Simulation summary

Crystal & Space group & Theory & Remark & E_form [eV atom⁻¹] \\
\hline
Ge3S2Se4 & P3m1, #156 & MS0 & doubtful: it includes the strain energy of another functional's geometry & -0.12 \\
Ti4AgC2Sb & P-6m2 & DFT (r2SCAN) & - & -0.67 \\
ordered Ti0.5Hf0.5B & Amm2, #38 & SevenNet-l3i5 (machine-learned potential) & - & -0.78 \\
lutetium niobate & F-43m, #216 & PBEsol+D3(BJ)-ATM & - & -2.83 \\
B19 VPt & Pmma & RPA@r²SCAN & doubtful: it includes the strain energy of another functional's geometry & -0.62 \\
LaAu2Al & R-3m, #166 & DFT (PBEsol) & - & -0.71 \\
Ca2P & Pnnm, #58 & DFT (PBEsol) & - & -0.87 \\
La2MoWN6 & Pm, #6 & DFT (LDA) & - & -1.31 \\